Calculated properties

Crystal & Space group & Case & Theory & Remark & Result \\
\hline
Hf & P6_3/mmc & W on a lattice site & r²SCAN & - & magnetic moment of W 0.0 μB; relaxation volume -7.7 Å³; shortest W-Hf distance 2.93 Å \\
gaseous Hf(O)H⁻ & - & anion of: hydridooxohafnium & ωB97M-V//ωB97X-D3(BJ) & - & ground-state spin multiplicity 1 \\
amorphous indium zinc oxide (1:3 In:Zn) with one O replaced by N & - & at the oxygen site with four zinc nearest neighbours at 1.96, 1.96, 2.00 and 2.05 Å prior to defect formation & HISS & a learned potential made the glass; not checked against measurements, and a related check on crystals missed; a single hole may be bound too weakly; one site in one model & effective correlation energy U 0.44 eV \\
SiMe2(NMe2)2 adsorbed on β-Si3N4(0001) with 6.0 OH and 6.0 NH per nm² & - & coverage 0.67 per nm², intact & rev-vdW-DF2//r2SCAN+rVV10 & not checked against measurements; the surface is metastable, as it has a lower form & adsorption energy (negative if bound) -0.92 eV \\
non-polar orthorhombic (Pbcn) HfO2 with Zr on 25% of the cation sites, with the dopants filling adjacent cation planes in turn, normal to the polar phase's c axis & - & stress-free, Hf24Zr8O64 cell & r²SCAN & - & shortest edge of the pseudocubic cell 4.925 Å; middle edge of the pseudocubic cell 5.226 Å; longest edge of the pseudocubic cell 5.737 Å \\
OH overlayer on Rh(211) & - & cell cross-section 1.07 nm^2 & rev-vdW-DF2 & - & mean formation energy per adsorbate (0.9 per nm², against H2O(g) and H2(g)) -0.58 eV; mean formation energy per adsorbate (3.7 per nm², against H2O(g) and H2(g)) -0.45 eV; mean formation energy per adsorbate (5.6 per nm², against H2O(g) and H2(g)) -0.33 eV; mean formation energy per adsorbate (7.5 per nm², against H2O(g) and H2(g)) -0.27 eV; mean formation energy per adsorbate (11.2 per nm², against H2O(g) and H2(g)) -0.20 eV; mean formation energy per adsorbate (15.0 per nm², against H2O(g) and H2(g)) -0.05 eV \\
RhSn2 & Cmce & r2SCAN structure, axes b < c < a & r²SCAN & - & product ρλ of resistivity and mean free path (constant mean free path, along a) 73.8 ×10⁻¹⁶ Ω m²; product ρλ of resistivity and mean free path (constant mean free path, along b) 16.4 ×10⁻¹⁶ Ω m²; product ρλ of resistivity and mean free path (constant mean free path, along c) 16.3 ×10⁻¹⁶ Ω m²; product ρλ of resistivity and mean free path (constant mean free path, from the conductivity's mean over directions) 22.1 ×10⁻¹⁶ Ω m² \\
the gas-phase dissociative ionization e⁻ + Ni(allyl)2 → Ni(allyl) + allyl⁺ + 2 e⁻ & - & - & r2SCAN-D4//ωB97X-D3(BJ) & not checked against measurements & thermochemical threshold energy at 0 K 11.95 eV \\
the gas-phase reaction Ti(NMe2)3(OtBu) → Ti(NMe2)2(OtBu) + NMe2 & - & - & a collision-limit estimate on PBE0-D3(BJ) & not checked against measurements & log10 of an upper bound on the high-pressure rate constant in s⁻¹ (200 °C) -13.7; log10 of an upper bound on the high-pressure rate constant in s⁻¹ (300 °C) -7.8; log10 of an upper bound on the high-pressure rate constant in s⁻¹ (400 °C) -3.7 \\
2-atom Co cluster on the bare RuO2(110) surface & - & most stable configuration found, no reaction with the surface & GGA-PBEsol & the same calculation in r2SCAN+rVV10 missed its lab check; rests on an intact structure that is metastable against reacting with the surface; the slab's magnetism may be an artefact & binding energy per atom against isolated adatoms (positive if bound) 0.20 eV; energy to detach one atom as an isolated adatom 0.40 eV; energy per atom relative to the bulk metal 1.59 eV; binding energy per atom against free atoms (positive if bound) 4.23 eV \\
ZrO2 (Pca2₁) doped with Ge at 6.25% of the cation sublattice & - & (111)-oriented film at 0% epitaxial strain, biaxial, one Zr30Ge2O64 special quasirandom structure, uniform switching through the t-phase & GGA-PBEsol & not checked against measurements & switching barrier 20.8 meV per formula unit; energy of the reversed state relative to the start, with the dopants left in place 9.3 meV per formula unit; spontaneous polarization (half the charge switched along c) 45.2 μC/cm² \\
dimerized Si(100) (2×1) carrying 1.7 F atoms/nm² on former H sites of an adlayer of one H per dimer atom & - & recoil ejection of SiF from the surface, recoil: 8.683 eV to whole SiF, direction: outward normal, Si-Si bonds to surface: 3, depth of group's Si below highest atom: 1.51 Å, cell: 1.18 nm², temperature: 0 K, one trajectory & r2SCAN molecular dynamics & - & magnetic moment within the SiF's atomic spheres (at 8.8 fs) 0.00 μB; magnetic moment within the SiF's atomic spheres (at 19.3 fs) 0.00 μB; magnetic moment within the SiF's atomic spheres (at 29.8 fs) 0.00 μB; magnetic moment within the SiF's atomic spheres (at 44.8 fs) 0.00 μB; magnetic moment within the SiF's atomic spheres (at 61.3 fs) 0.00 μB; magnetic moment within the SiF's atomic spheres (at 79.3 fs) 0.00 μB \\
H atom loss from gaseous CF3CHFCHF2 to form CHF2CFCF3 & - & parent molecule: 1,1,1,2,3,3-hexafluoropropane & PBE0-D3(BJ)//ωB97X-D3(BJ) & not checked against measurements & bond dissociation energy at 0 K 4.09 eV \\
alpha-SnO & P4/nmm & C on Sn's site & DD-RSH-CAM & - & distance from the C atom to its nearest neighbour, O (charge 0) 1.30 Å; displacement of the C atom from the lattice site (charge 0) 1.01 Å \\
gaseous CFBr2I & - & name: dibromofluoroiodomethane & CCSD(T)//ωB97X-D3(BJ) & not checked against measurements & vertical electron affinity 0.71 eV; adiabatic electron affinity 1.67 eV; anion vertical detachment energy 2.55 eV \\
the reaction RhF6* + H* → RhF5* + HF* on Al/Rh-terminated RhAl(110) & - & - & optB88-vdW//rev-vdW-DF2 & the same calculation in rev-vdW-DF2 missed its lab check; the surface itself rearranges; only an estimate, as no saddle converged; the top lies below the separated reactants or products & activation barrier from the separately adsorbed reactants -1.04 eV \\
gas-phase reaction InMeCl2 → InCl2 + Me & - & - & ωB97M-V//PBE0-D3(BJ) & not checked against measurements & bond dissociation enthalpy at 298 K 266.8 kJ/mol; Gibbs energy of reaction at 298 K and 1 bar 221 kJ/mol; Gibbs energy of reaction at 500 K and 1 bar 189 kJ/mol; Gibbs energy of reaction at 700 K and 1 bar 156 kJ/mol \\
bare Cu(111) & - & surface Cu atom (bonded to 9 Cu, and to C of the adsorbate; 0.1 Å above the adsorbate-free surface's top heavy atom; one of 2 alike) beside intact adsorbed W(CO)6, coverage 1.14 per nm² & r2SCAN on r2SCAN+rVV10 geometries & at best metastable, as a reacted form is lower & Bader charge of Cu (ground state) 0.03 e; Bader charge of Cu (with the core hole, counting its charge) 0.50 e \\
gas-phase dissociative electron attachment e⁻ + Ru(allyl)Br(CO)3 → Ru(allyl)(CO)3 + Br⁻ & - & - & r2SCAN-D4//ωB97X-D3(BJ) & not checked against measurements & thermochemical threshold energy at 0 K -0.38 eV \\
fragmentation of adsorbed SiBr3CH3 into SiBr3 and CH3 adspecies on Si-terminated TiSi2(111), Strukturbericht C54 & - & - & harmonic transition-state theory on RPBE//rev-vdW-DF2 & - & log10 of the backward rate constant in s⁻¹ (300 °C, per site at unit coverages) -1.4; log10 of the reaction probability per collision from the gas (300 °C) -21.9 \\
F-terminated m-HfO2(-111) (18.3 F nm⁻²) & - & surface Hf atom (bonded to 3 O and 4 F; 2.2 Å below the surface's top heavy atom; one of 3 alike) & HSE06 ΔSCF on r2SCAN+rVV10 geometries & its lab check passed, but had no case like this; the surface is metastable, as it has a lower form; less sure for a transition metal in a compound & core-level Hf 4f7/2 binding-energy shift (relative to the substrate's own line) 0.96 eV \\
gaseous trifluoroacetic acid (CF3COOH) & - & C atom (bonded to 2 O and C), isolated-molecule calculation & HSE06 ΔSCF on r2SCAN+rVV10 geometries & - & core-level C 1s binding energy (from the vacuum level, calibrated to one measured line) 296.65 eV; core-level C 1s binding-energy shift (relative to C bonded to 4 H in gaseous CH4) 5.81 eV \\
clean ruthenium (0001) surface & - & reaction MeSH → CH3S* + H* (MeSH = methanethiol), simulation cell cross-section 1.01 nm² & r2SCAN+rVV10 & not checked against measurements & reaction energy (from the separated reactants to the adsorbed products) -3.22 eV \\
elementary step C2* → 2C* on NiAl(110) terminated by both Al and Ni & - & - & optB88-vdW//rev-vdW-DF2 & the same calculation in rev-vdW-DF2 missed its lab check; a much lower path may exist & activation barrier from the adsorbed reactant 2.01 eV \\